Calculated properties

We ran HSE06@PBE on the (010) surface of TaNbO5 (P21/m) (3.8 Å film) and found that its electron affinity is 3.23 eV.
We ran GGA-PBE on a sheet of SnPt2S3Se3 (remark: doubtful) and found that its electron affinity is 4.48 eV.
When a nanosheet of InSbTeSe2 is calculated with GGA-PBEsol (remark: doubtful), the electron affinity is 4.99 eV.
We ran WC on the (010) γ-TeO2 surface (10.2 Å thick film) and found that its electron affinity is 2.97 eV.
We ran GGA-PBEsol on a neutral S-on-Mo antisite defect (S(Mo)) in a sheet of MoS2 (periodic cell with 36 atoms) and found that its electron affinity is 5.10 eV.
When a nanosheet of hexagonal ordered InSe0.5S0.5 (P6_3mc) (number of layers: 3) is calculated with rVV10 (remark: doubtful), the electron affinity is 5.51 eV.
When the (11-20) KO3Cl phase II surface (14.3 Å thick film) is calculated with r²SCAN, the electron affinity is 0.93 eV.
We ran GGA-PBE on the (11-20) rhombohedral ordered Ga0.5Al0.5P surface (R3m) (9.6 Å thick film) and found that its electron affinity is 4.65 eV.
When a nanosheet of rhombohedral Hg3B2O6 (R-3c) (1-layer) is calculated with LDA, the electron affinity is 2.95 eV.
We ran BLYP on the (11-20) surface of In2Ga2AlSb5 (R3m) (4.5 Å film) and found that its electron affinity is 3.28 eV.
When a nanosheet of rhombohedral BiSbSe2Te (R3m) (1-layer) is calculated with r²SCAN+rVV10, the electron affinity is 4.69 eV.
Experimentally, TiO2 (rutile, P42/mnm) has an electron affinity of 4 eV (single crystal, vacuum-reduced n-type, derived using Au work function 4.9 eV, Au Schottky barrier height). We ran HSE06 on the (001) TiO2-II surface (7.3 Å thick film) and found that its electron affinity is 4.02 eV.